First-principles data

Formula  Symmetry  Method  Calculated E_gap [eV]
trigonal intermetallic NiCu2Zn6  P-3m1, trigonal  r²SCAN  0.00
orthorhombic LiScPaS4 (lithium scandium protactinium sulfide)  Imma, orthorhombic  HSE06  1.39
C8H9BrOS  P-1  HSE06  4.28
monoclinic BaCeCl6 (barium cerium chloride)  C2/m, monoclinic  HSE06  2.98
orthorhombic BaPd5Si3 (barium palladium silicide)  Cmcm, orthorhombic  HSE06  0.00
monoclinic Cs4Rb2ZnCoO5  Cm, monoclinic  HSE06  2.66
RbRuTeO6  P312  HSE06  2.34
hexagonal La10Si8O3  P6/mmm, hexagonal  r²SCAN  0.00
monoclinic Mg2CoTa2O8 (magnesium cobalt tantalum oxide)  C2/c, monoclinic  HSE06  4.34
Ta2PdTe5  Cmcm  r2SCAN+rVV10  0.00
tetragonal intermetallic BaIn11  I4_1/amd, tetragonal  r²SCAN  0.00
Tl2AgMnBr6  R-3  HSE06  0.00